Crystal & Space group & Functional & Theoretical smallest direct gap [eV] \\
\hline
Pb3S2Te & No. 164 & HSE06 & 0.872 \\